Simulation summary

Task: estimate the r²SCAN result for MgPt$_2$Zn in P4/mmm, No. 123.
Answer: volume per atom 14.8 A^3/atom

Task: estimate the GGA-PBE result for VSb$_2$ (vanadium diantimonide) in I4/mcm, No. 140.
Answer: density 8.00 g/cc, formation energy with respect to competing phases 36 meV atom⁻¹, cohesive energy E$_c$ 3.65 eV per atom and DOS(E$_F$) 0.92 per eV per atom

Q: What does VASP (PBE) give for ⅓ H + ⅓ P + ⅓ SH on Si(111) at +0.5% strain?
A: The E$_{graft}$ is -0.140 eV per site, the ionization potential (IP) is 4.99 eV and the vacuum level relative to the conduction band minimum is 4.45 eV.

Task: estimate the GGA-PBE result for the HCC–Si–O–Si–H surface dimer under −1% strain.
Answer: destabilisation due to strain and steric congestion 0.29 eV per dimer and ionization potential 4.11 eV